Computed values

We ran PET-OMat-S (machine-learned potential) on TaNb3As2Bi2 in Cm and found that its shear modulus (Hill average) is 63.06 GPa and its Young's modulus (Hill average) is 163.1 GPa.

We ran GGA-PBE on CuInCr2Se6 in R3 and found that its magnetic moment is 0.43 μB per atom.